Calculated properties

At the r²SCAN level, tetragonal YNiIrSi2 (I-4m2) shows a bare plasma frequency ω_pl of 3.89 eV, an rms electron group velocity at E_F of 5.61 ×10⁵ m/s, a product of electrical resistivity ρ and carrier mean free path λ of 19.3 ×10⁻¹⁶ Ω m², a lowest plasma frequency ω_p of 3.49 eV, a largest principal value of ω_p of 4.58 eV and an electrical resistivity times electron mean free path (ρ·λ) for transport along the best axis of 14.7 ×10⁻¹⁶ Ω m².
According to r²SCAN, gadolinium-155 Mössbauer spectra of rhombohedral Gd2Co17 (R-3m) has a δ(Gd) relative to the SmPd3 source of 0.21 mm/s, a Gd quadrupole coupling constant of 3.32 mm/s, an electric field gradient V_zz at Gd of 7.53 ×10²¹ V/m² and an EFG asymmetry parameter η at the Gd site of 0.00.
According to r²SCAN, tetragonal VCrRh2 (P4/mmm) has a DOS at the Fermi level of 0.67 per eV per atom.
According to r²SCAN, tetragonal Ca2Rh4AuSb3 (P-4m2) has a K_0 of 112 GPa.
At the r2SCAN+U+rVV10 level, HgV2Cl4 (C2/m) shows a shortest V–Cl bond length of 2.49 Å and a nearest-neighbour spacing d(Hg–Hg) of 3.54 Å.
At the r2SCAN+rVV10 level, ReSbO2F8 (P21/c) shows an electric field gradient V_zz at Re of 24.4 ×10²¹ V/m², an EFG asymmetry parameter η at the Re site of 0.89, a Re NQCC (absolute value) of 1144 MHz and a Re NQR frequency ν_NQR (highest line) of 308 MHz.
At the r²SCAN level, orthorhombic Hf3CuO (Cmcm) shows a worst-axis resistivity scaling figure of merit ρ_0 × λ of 22.6 ×10⁻¹⁶ Ω m².
According to r²SCAN, tetragonal Ta2NbIn (P4/mmm) has an interband part of Im ε(ω) at a photon energy of 3 eV of 21 and an interband part of Im ε(ω) at a photon energy of 5 eV of 14.
According to r2SCAN+rVV10, monoclinic La4AuSe2S (P2/m) has an electric field gradient V_zz at S of 0.81 ×10²¹ V/m², an EFG asymmetry parameter η at the S site of 0.84, a S NQCC (absolute value) of 1.37 MHz and a S NQR frequency ν_NQR (highest line) of 0.759 MHz.
According to r2SCAN+U, KBa2Cr2F11 (I4/mmm) has a heat of formation of -3.54 eV per atom.
According to HSE06, monoclinic NaSr2WO6 (P21/c) has a maximum magnitude of the atomic-sphere moment μ(O) of 0.26 μ_B.
At the r²SCAN level, monoclinic RbYBe2F8 (C2/m) shows an atomic volume of 16.2 Å^3/atom.